r2SCAN+rVV10 predicts that Sr6TeSe5 (C2/m, no. 12) (temp. 600 K) has a frequency below which phonons contribute 50% of κ_L in 100 nm grains of 64 cm^-1 and a frequency below which phonons contribute 90% of κ_L in 100 nm grains of 111 cm^-1.
r2SCAN meta-GGA gives WNa6O6 (R-3, no. 148) (temp. 300 K) a frequency below which phonons contribute 50% of κ_L in 100 nm grains of 74 cm^-1 and a frequency below which phonons contribute 90% of κ_L in 100 nm grains of 236 cm^-1.
r2SCAN+U predicts that Sr6YFeB6O18 (R-3, no. 148) (temp. 300 K) has a frequency below which phonons contribute 50% of κ_L in 100 nm grains of 57 cm^-1 and a frequency below which phonons contribute 90% of κ_L in 100 nm grains of 179 cm^-1.
r2SCAN meta-GGA predicts that olivine-type Mg2SiSe4 (temp. 300 K) has a frequency below which phonons contribute 50% of κ_L in 100 nm grains of 54 cm^-1 and a frequency below which phonons contribute 90% of κ_L in 100 nm grains of 125 cm^-1.
r2SCAN+U gives VZrO4 (P2/c, no. 13) (temp. 600 K) a frequency below which phonons contribute 50% of κ_L in 100 nm grains of 122 cm^-1 and a frequency below which phonons contribute 90% of κ_L in 100 nm grains of 425 cm^-1.
r2SCAN+rVV10 predicts that Ba6PdSe5 (C2/m) (at 300 K) has a frequency below which phonons contribute 50% of κ_L in 100 nm grains of 52 cm^-1 and a frequency below which phonons contribute 90% of κ_L in 100 nm grains of 95 cm^-1.
r2SCAN+U predicts that Co10Ge3O16 (R-3m, no. 166) (temp. 300 K) has a frequency below which phonons contribute 50% of κ_L in 100 nm grains of 91 cm^-1 and a frequency below which phonons contribute 90% of κ_L in 100 nm grains of 197 cm^-1.
r2SCAN+rVV10 gives WSe2 (P-6m2, no. 187) (temp. 600 K) a frequency below which phonons contribute 50% of κ_L in 100 nm grains of 77 cm^-1 and a frequency below which phonons contribute 90% of κ_L in 100 nm grains of 117 cm^-1.
r2SCAN meta-GGA gives β-PtO2 (Pnnm) (at 300 K) a frequency below which phonons contribute 50% of κ_L in 100 nm grains of 150 cm^-1 and a frequency below which phonons contribute 90% of κ_L in 100 nm grains of 245 cm^-1.
r2SCAN meta-GGA predicts that Ba2RhNbO6 (Fm-3m) (at 300 K) has a frequency below which phonons contribute 50% of κ_L in 100 nm grains of 128 cm^-1 and a frequency below which phonons contribute 90% of κ_L in 100 nm grains of 316 cm^-1.
r2SCAN+U predicts that NiAsO4 (I41md) (at 300 K) has a frequency below which phonons contribute 50% of κ_L in 100 nm grains of 153 cm^-1 and a frequency below which phonons contribute 90% of κ_L in 100 nm grains of 363 cm^-1.
r2SCAN meta-GGA predicts that thiospinel Sc2MnS4 (temp. 600 K) has a frequency below which phonons contribute 50% of κ_L in 100 nm grains of 65 cm^-1 and a frequency below which phonons contribute 90% of κ_L in 100 nm grains of 178 cm^-1.
r2SCAN meta-GGA predicts that Ba3CaSi2 (Ibam) (at 300 K) has a frequency below which phonons contribute 50% of κ_L in 100 nm grains of 46 cm^-1 and a frequency below which phonons contribute 90% of κ_L in 100 nm grains of 150 cm^-1.
r2SCAN meta-GGA predicts that BaSrGa4O8 (Imm2) (at 600 K) has a frequency below which phonons contribute 50% of κ_L in 100 nm grains of 52 cm^-1 and a frequency below which phonons contribute 90% of κ_L in 100 nm grains of 283 cm^-1.
r2SCAN meta-GGA gives MoCaO4 (I41/amd, no. 141) (temp. 300 K) a frequency below which phonons contribute 50% of κ_L in 100 nm grains of 67 cm^-1 and a frequency below which phonons contribute 90% of κ_L in 100 nm grains of 232 cm^-1.
r2SCAN meta-GGA predicts that ordered Mg0.75Cd0.25O (Pmmm, no. 47) (temp. 600 K) has a frequency below which phonons contribute 50% of κ_L in 100 nm grains of 121 cm^-1 and a frequency below which phonons contribute 90% of κ_L in 100 nm grains of 402 cm^-1.
r2SCAN+rVV10 predicts that CsGdHgSe3 (Cmcm) (at 300 K) has a frequency below which phonons contribute 50% of κ_L in 100 nm grains of 36 cm^-1 and a frequency below which phonons contribute 90% of κ_L in 100 nm grains of 89 cm^-1.
r2SCAN+U gives CrAlGeO6 (P42nm, no. 102) (temp. 600 K) a frequency below which phonons contribute 50% of κ_L in 100 nm grains of 131 cm^-1 and a frequency below which phonons contribute 90% of κ_L in 100 nm grains of 356 cm^-1.
r2SCAN+U predicts that SrVO3 (P-1) (at 300 K) has a frequency below which phonons contribute 50% of κ_L in 100 nm grains of 76 cm^-1 and a frequency below which phonons contribute 90% of κ_L in 100 nm grains of 519 cm^-1.
r2SCAN meta-GGA gives AuGaCr4S8 (F-43m) (at 300 K) a frequency below which phonons contribute 50% of κ_L in 100 nm grains of 114 cm^-1 and a frequency below which phonons contribute 90% of κ_L in 100 nm grains of 206 cm^-1.
r2SCAN meta-GGA predicts that AuAgSe4 (P2/c, no. 13) (temp. 300 K) has a frequency below which phonons contribute 50% of κ_L in 100 nm grains of 30 cm^-1 and a frequency below which phonons contribute 90% of κ_L in 100 nm grains of 79 cm^-1.
r2SCAN meta-GGA gives ordered Mg0.5Cd0.25Zn0.25O (I-42m, no. 121) (temp. 600 K) a frequency below which phonons contribute 50% of κ_L in 100 nm grains of 118 cm^-1 and a frequency below which phonons contribute 90% of κ_L in 100 nm grains of 264 cm^-1.
r2SCAN+rVV10 gives Hg2MgTe3 (Cmc21, no. 36) (temp. 300 K) a frequency below which phonons contribute 50% of κ_L in 100 nm grains of 25 cm^-1 and a frequency below which phonons contribute 90% of κ_L in 100 nm grains of 74 cm^-1.
r2SCAN meta-GGA gives HfNH (F-43m, no. 216) (temp. 600 K) a frequency below which phonons contribute 50% of κ_L in 100 nm grains of 127 cm^-1 and a frequency below which phonons contribute 90% of κ_L in 100 nm grains of 423 cm^-1.